First-principles data

Compound & System & Method & Remark & Result \\
\hline
adsorbed Mn cluster of size n = 5 on Cu(100) & lowest in energy among the flat-lying isomers & r2SCAN+rVV10 & - & shortest Mn-Mn distance within the cluster 2.65 Å; shortest distance to a surface Cu atom 2.46 Å; net Bader charge on the cluster 1.88 e; net Hirshfeld spin moment on the cluster 4.8 μB; adhesion energy against the free cluster frozen in this shape (positive if bound) 11.47 eV \\
manganese cluster (n = 5) on a bare ZrN(100) substrate & lowest in energy among the flat-lying isomers & r2SCAN+rVV10 & - & shortest Mn-Mn distance within the cluster 2.83 Å; shortest distance to a surface N atom 2.09 Å; net Bader charge on the cluster 0.12 e; net Hirshfeld spin moment on the cluster 5.1 μB; adhesion energy against the free cluster frozen in this shape (positive if bound) 9.84 eV \\
Mn cluster of 2 atoms on β-Si3N4(10-10) carrying 4.5 NH2/nm² and 4.5 NH/nm² & most stable three-dimensional or standing geometry & r2SCAN+rVV10 & may include a change of the surface itself & shortest Mn-Mn distance within the cluster 2.63 Å; shortest distance to a surface N atom 2.27 Å; net Bader charge on the cluster 0.11 e; net Hirshfeld spin moment on the cluster 9.8 μB; adhesion energy against the free cluster frozen in this shape (positive if bound) 1.27 eV \\